Computed values

tetragonal ScInN₂ (space group P4/mmm, No. 123), (110)-oriented surface, 9.1 Å thick by HSE06 -> IP 4.18 eV
2H-zinc sulphide, (10-10)-oriented surface, 16.4 Å thick by PBE -> electron affinity (EA) 3.67 eV [lab value: ZnS (phase not stated): electron affinity 4 eV]
Y2O3 (space group Pbcn), (010) surface, 11.6 Å film by PBE -> IP 5.35 eV
K (space group Im-3m), (001) surface, 7.8 Å film by r²SCAN (remark: doubtful) -> mean distance to the closest neighbouring atom 4.638 Å, slab thickness between the outermost nuclei 5.372 Å, minimum distance between any two atoms 4.638 Å
WMoS2Se2 (space group Pm), sheet, 2 layers by LDA -> electron affinity (EA) 4.29 eV
cubic Cd₃ZnS₄ (space group P-43m, No. 215), neutral interstitial Cd, pure-element reservoirs, 32-atom supercell by LDA (remark: doubtful: it includes the strain energy of another functional's geometry) -> defect formation enthalpy ΔHf 1.95 eV
Si5C2Ge2Sn (space group R3m) by r²SCAN -> average DOS within approximately ±0.4 eV of the Fermi level 0.192 states/eV per atom
Si4GeC3 (space group P-43m) by vdW-DF-cx (remark: doubtful) -> average DOS within approximately ±0.4 eV of the Fermi level 0.112 states/eV per atom
rhombohedral NiFe (space group R-3m, No. 166), (11-20)-oriented surface, 7.6 Å thick by PBE -> work function Φ 4.21 eV
orthorhombic InGaSb₂ (space group Pmn2₁, No. 31) by PBE -> formation energy per atom -0.13 eV atom⁻¹
tetragonal strontium carbide by PBEsol -> theoretical minimum direct band gap 2.356 eV
rhombohedral MnZnTe₂ (space group R3m, No. 160), (11-20)-oriented surface, 8.7 Å thick by PBEsol (remark: not the ground state) -> electron affinity (EA) 4.53 eV
tetragonal Hf₂Si₂PCl (space group P4mm, No. 99) by PBEsol -> lattice parameter a 3.534 Å, unit-cell edge length c 7.953 Å, ρ 8.017 g/cm^3, mean distance to the closest neighbouring atom 2.606 Å, mean nearest-neighbour (NN) distance of chlorine for a coordination number of 13 3.074 Å
wurtzite CdTe (space group P63mc), (10-10) surface, 4.0 Å film by PET-MAD-S 1.6 (machine-learned potential) -> surface energy 0.22 J m-2
Ti2GeSi3 (space group P2/c), (001) surface, 6.4 Å film by PBEsol -> average DOS within approximately ±0.2 eV of the Fermi level 0.838 states/eV per atom
InGaN2 (space group P3m1) by PET-OMat-S (machine-learned potential) -> V/N 13.9 Å³/atom